Simulation summary

* β-Si3N4 (P63/m), N on Si's site, net spin 1 μB at charge 0 and 0 μB at charge -1, in a metastable form at charge 0: HSE06 (remark: such barriers missed their lab check, and real ones can be far lower) Marcus barrier for hole capture in charge state -1 0.19 eV
* gas-phase ion-pair formation e⁻ + Ti(OiPr)3 → Ti(OiPr)2⁺ + OiPr⁻ + e⁻: B2GP-PLYP-D3(BJ)//ωB97X-D3(BJ) (remark: not checked against measurements) minimum energy thermochemically required for the reaction at 0 K 9.11 eV
* free pair of neutral bromine and molybdenum atoms, CM-frame energies, classical scattering off the repulsive wall of the lowest electronic state found: scalar-relativistic r²SCAN (remark: not checked against measurements) momentum transfer cross-section σmt at a collision energy of 100 eV 4.74 Å², momentum transfer cross-section σmt at a collision energy of 300 eV 2.96 Å², momentum transfer cross-section σmt at a collision energy of 1000 eV 1.57 Å², momentum transfer cross-section σmt at a collision energy of 3000 eV 0.829 Å²
* α-cristobalite SiO2(101) with 4.9 single silanols per nm², etch step (*O)3Si(CH3) + H(g) → (*O)3Si(CH2•) + H2(g) (H• taking H), 1.63 nm² cell: RPBE//r²SCAN+rVV10 (remark: not checked against measurements) pre-reaction adsorption energy (negative = favorable) 0.05 eV, overall reaction energy (isolated reactants to isolated products) -0.10 eV, reaction energy before product desorption (relative to isolated reactants) -0.08 eV, E_des of the gaseous product -0.02 eV
* HNMe2 adsorbed on amorphous Al2O3 with 7.2 OH per nm², molecularly adsorbed at 0.90 per nm²: r²SCAN+rVV10 (remark: one small patch, and a learned potential made the glass; the surface is metastable, as it has a lower form) deformation energy of the substrate 0.58 eV, molecular deformation energy on adsorption 0.04 eV, interaction energy between the deformed adsorbate and the deformed surface -2.13 eV, nonlocal vdW term of the adsorption energy -0.29 eV
* otherwise H-terminated 4H-SiC(000-1) with bilayer steps, reaction Br* + H* → HBr(g) (recombinative desorption) at two neighbouring atoms of a step's edge (Si-Br and Si-H), cell cross-section 2.62 nm² parallel to the surface: rev-vdW-DF2//r²SCAN+rVV10 (remark: r2SCAN+rVV10 missed its lab check on barriers; a spin crossing wasn't calculated; the saddle may be that of another motion) ΔE‡ 3.84 eV, Eb,rev referenced to the adsorbed products 0.10 eV
* dissociation C3H7NO2S ⇌ C3H6NO2S⁻ + H⁺ in water, ligand, in any protonation state: L-cysteinate: ωB97M-V/C-PCM//B3LYP-D4 with no outer waters and a literature proton hydration energy (remark: the same calculation in ωB97M-V/SMD missed its lab check) pKa value at 25 °C 9.2
* substitutional point defect Ti_B in an unsupported h-BN monolayer: r²SCAN+rVV10 (remark: depends on the cell's size; not checked against measurements) formation energy when neutral (from hcp Ti and α-B) 3.47 eV